The reaction Si-Si + H2 → Si-H + H-Si of one molecule with one Si-Si bond in amorphous SiO_x (x = 1.75) in a supercell of composition Si₄₀O₇₀ (at one 2.33 Å bond picked for a low transition state and as typical, with the attacked Si bonded to 3 O and 1 Si, and the leaving Si to 2 O and 2 Si at angles of 103°, 113° and 114° to the bond) was studied in transition-state theory on r2SCAN+rVV10 (remark: not checked against measurements; the glass is a bond-switching model; other bonds change too; no tunnelling or back reaction), where its log₁₀(k0/s⁻¹) at 25 °C, with the zero-point term absorbed into the prefactor k0 equals 9.5, its log10 of the first-order rate constant in s⁻¹ at 400 °C for a molecule adjacent to the bond equals -8.2, its log10 per-bond rate (s⁻¹, equilibrated with 1 bar of gas, 400 °C) equals -11.1, its log₁₀(k0/s⁻¹) at 400 °C, with the zero-point term absorbed into the prefactor k0 equals 9.5, its log10 of the first-order rate constant in s⁻¹ at 900 °C for a molecule adjacent to the bond equals -0.8 and its log10 per-bond rate (s⁻¹, equilibrated with 1 bar of gas, 900 °C) equals -3.6.

The reaction Si-C + HCl → Si-Cl + H-C of one molecule with one Si-C bond in H-free amorphous silicon oxycarbide with 9 at.% C (Si₄₂C₁₀O₆₄ model) (for a single site chosen for its low-energy transition state, bond length 1.88 Å, the Si under attack bound to 2 O and 2 C and the departing C to 4 Si, Si–C–Si angles to the bond 87°, 109° and 139°) was studied in transition-state theory on r2SCAN+rVV10 (remark: not checked against measurements; the glass is a bond-switching model; rough, as the saddle's unstable mode wasn't resolved; no tunnelling or back reaction), where its log₁₀(k0/s⁻¹) at 25 °C, with the zero-point term absorbed into the prefactor k0 equals 12.0, its log10 of the first-order rate constant in s⁻¹ at 400 °C for a molecule adjacent to the bond equals -1.7, its log10 per-bond rate (s⁻¹, equilibrated with 1 bar of gas, 400 °C) equals -5.3, its log₁₀(k0/s⁻¹) at 400 °C, with the zero-point term absorbed into the prefactor k0 equals 11.8, its log10 of the first-order rate constant in s⁻¹ at 900 °C for a molecule adjacent to the bond equals 3.9 and its log10 per-bond rate (s⁻¹, equilibrated with 1 bar of gas, 900 °C) equals -0.7.